{"compound": "ordered Rb0.8K0.2H(11-20) slab", "space_group": "R-3m, no. 166", "system": "t_film = 4.1 Å", "method": "HISS", "EA [eV]": 0.8}
{"compound": "rock-salt SrPo(001) slab", "system": "t_film = 6.8 Å", "method": "PBEsol+SOC", "EA [eV]": 2.7}
{"compound": "BaIrO5", "space_group": "P-1", "system": "(001) surface, 13.2 Å film", "method": "HSE06", "remark": "doubtful", "EA [eV]": 4.9}
{"compound": "CrGdO4 zircon(110) slab", "system": "t_film = 5.1 Å", "method": "HSE06", "remark": "doubtful", "EA [eV]": 4.4}